Calculated properties

initially bare Ir(111), after adsorbing 3.9 I per nm², removal of one surface atom as IrI3(g), 0.76 nm² cell by RPBE//r²SCAN+rVV10 (remark: not checked against measurements; an upper bound) → minimum removal energy over the sites sampled, any ligands coming from the surface 6.55 eV
bare Pt(111) following oxygen adsorption, 1.2 × 10¹⁴ cm⁻² O added, removal of one surface atom as Pt(g), cell area 0.80 nm² by rev-vdW-DF2//r²SCAN+rVV10 (remark: not checked against measurements; an upper bound; r2SCAN+rVV10's magnetism here may be an artefact) → minimum removal energy over the sites sampled, any ligands coming from the surface 6.87 eV
initially bare CoSi2(111), ending in a Si-Co-Si trilayer, after adsorbing 12.8 F per nm², removal of one surface atom as SiF4(g), 1.10 nm² cell by rev-vdW-DF2//r²SCAN+rVV10 (remark: not checked against measurements; a rebuilt layer, which a real surface needn't reach; an upper bound) → minimum removal energy over the sites sampled, any ligands coming from the surface 0.50 eV
initially clean (0001) facet of α-phase Al2O3 with HBr adsorbed to a surface density of 2.9 × 10¹⁴ molecules/cm², removal of one surface atom as H2O(g), cell area 1.37 nm² by rev-vdW-DF2//r²SCAN+rVV10 (remark: not checked against measurements; an upper bound) → minimum removal energy over the sites sampled, any ligands coming from the surface 2.60 eV
hydroxylated monoclinic HfO2(-111) with 2.3 terminal and 2.3 bridging OH per nm², after adsorption of 0.8 HCl per nm², removal of one surface atom as H2O(g), cell area 1.31 nm² by RPBE//r²SCAN+rVV10 (remark: not checked against measurements; an upper bound) → minimum removal energy over the sites sampled, any ligands coming from the surface 0.82 eV
initially clean Si(100)-p(2×2) with buckled dimers after adsorption of 5.1 Br atoms per nm², removal of one surface atom as SiBr(g), cell area 1.18 nm² by HSE06//r²SCAN+rVV10 (remark: not checked against measurements; an upper bound) → minimum removal energy over the sites sampled, any ligands coming from the surface 5.86 eV
bare Al(110) following nitrogen adsorption, 13.3 × 10¹⁴ cm⁻² N added, removal of one surface atom as Al(g), cell area 0.90 nm² by RPBE//r²SCAN+rVV10 (remark: not checked against measurements; a rebuilt layer, which a real surface needn't reach; an upper bound) → minimum removal energy over the sites sampled, any ligands coming from the surface 3.14 eV
hydroxylated wurtzite ZnO(0001) with 5.6 bridging OH per nm², after adsorbing 1.8 HF per nm², removal of one surface atom as H2O(g), cell area 1.08 nm² by r²SCAN+rVV10 (remark: not checked against measurements; a rebuilt layer, which a real surface needn't reach; an upper bound; the polar slab has an unscreened field) → minimum removal energy over the sites sampled, any ligands coming from the surface 1.40 eV
La2O3 (0001) facet (hexagonal phase, hydroxylated with OH, rearranged) with Br in place of OH at an areal density of 10.0 nm⁻², removal of one surface atom as LaBr3(g), cell area 1.20 nm² by r²SCAN+rVV10 (remark: not checked against measurements; a rebuilt layer, which a real surface needn't reach; an upper bound) → minimum removal energy over the sites sampled, any ligands coming from the surface 4.34 eV
initially bare Cu(111), after adsorbing 6.1 H per nm², removal of one surface atom as CuH(g), 0.66 nm² cell by r²SCAN+rVV10 (remark: not checked against measurements; an upper bound) → minimum removal energy over the sites sampled, any ligands coming from the surface 4.59 eV
initially bare Si0.5Ge0.5(100), with buckled dimers (p(2×2)), after adsorbing 3.3 HCl per nm², removal of one surface atom as SiCl(g), 1.23 nm² cell by rev-vdW-DF2//r²SCAN+rVV10 (remark: not checked against measurements; an upper bound; one random arrangement of the alloy) → minimum removal energy over the sites sampled, any ligands coming from the surface 5.14 eV
4H-SiC(0001), with one H on each top Si atom, after adsorbing 6.1 HCl per nm², removal of one surface atom as CCl4(g), 0.98 nm² cell by rev-vdW-DF2//r²SCAN+rVV10 (remark: not checked against measurements; a rebuilt layer, which a real surface needn't reach; an upper bound; on the hexagonally stacked one of this polytype's two terraces) → minimum removal energy over the sites sampled, any ligands coming from the surface 7.29 eV
α-cristobalite SiO2(101) with 4.9 single silanols per nm², after replacing 4.9 OH per nm² by Cl, removal of one surface atom as SiCl4(g), 1.63 nm² cell by RPBE//r²SCAN+rVV10 (remark: not checked against measurements; an upper bound) → minimum removal energy over the sites sampled, any ligands coming from the surface 11.17 eV
rearranged form of amorphous InGaZnO4 with OH, after replacing 1.7 OH per nm² by F, removal of one surface atom as ZnF2(g), 1.16 nm² cell by HSE06//r²SCAN+rVV10 (remark: not checked against measurements; an upper bound; one patch of a glass that a learned potential made) → minimum removal energy over the sites sampled, any ligands coming from the surface 4.26 eV
rearranged form of bare β-Ga2O3(010), after adsorbing 7.3 HBr per nm², removal of one surface atom as H2O(g), 1.37 nm² cell by r²SCAN+rVV10 (remark: not checked against measurements; a rebuilt layer, which a real surface needn't reach; an upper bound) → minimum removal energy over the sites sampled, any ligands coming from the surface 2.24 eV
initially uncovered monoclinic-phase ZrO2 (-111) facet following adsorption of 6.8 HCl per square nanometre, removal of one surface atom as ZrCl4(g), cell area 1.33 nm² by rev-vdW-DF2//r²SCAN+rVV10 (remark: not checked against measurements; a rebuilt layer, which a real surface needn't reach; an upper bound) → minimum removal energy over the sites sampled, any ligands coming from the surface 4.45 eV
MgO(100) (initially clean) + 8.5 HF(ads) per nm², removal of one surface atom as MgF2(g), cell area 1.41 nm² by RPBE//r²SCAN+rVV10 (remark: not checked against measurements; a rebuilt layer, which a real surface needn't reach; an upper bound) → minimum removal energy over the sites sampled, any ligands coming from the surface 4.16 eV
initially clean Ge(100)-p(2×2) with buckled dimers after adsorption of 1.6 H atoms per nm², removal of one surface atom as GeH2(g), cell area 1.28 nm² by rev-vdW-DF2//r²SCAN+rVV10 (remark: not checked against measurements; an upper bound) → minimum removal energy over the sites sampled, any ligands coming from the surface 4.02 eV
AlN(10-10), with one F on each top Al and one H on each top N, after replacing 2.2 N per nm² by 3 F each, removal of one surface atom as AlF3(g), cell area 0.93 nm² by r²SCAN+rVV10 (remark: not checked against measurements; a rebuilt layer, which a real surface needn't reach; an upper bound) → minimum removal energy over the sites sampled, any ligands coming from the surface 2.66 eV
hydroxylated rutile SnO2(110), with 4.7 terminal OH and 4.7 bridging OH per nm², after adsorbing 4.7 HCl per nm², removal of one surface atom as H2O(g), cell area 1.29 nm² by rev-vdW-DF2//r²SCAN+rVV10 (remark: not checked against measurements; an upper bound; sensitive to the slab's thickness) → minimum removal energy over the sites sampled, any ligands coming from the surface 0.81 eV
bare Mo(110) following chlorine adsorption, 10.7 × 10¹⁴ cm⁻² Cl added, removal of one surface atom as MoCl5(g), cell area 0.84 nm² by rev-vdW-DF2//r²SCAN+rVV10 (remark: not checked against measurements; an upper bound) → minimum removal energy over the sites sampled, any ligands coming from the surface 7.11 eV
TiN(111), with a full layer of O in the places of the next N, after adsorbing 12.9 Cl per nm², removal of one surface atom as TiCl4(g), cell area 0.93 nm² by r²SCAN+rVV10 (remark: not checked against measurements; a rebuilt layer, which a real surface needn't reach; an upper bound) → minimum removal energy over the sites sampled, any ligands coming from the surface 0.71 eV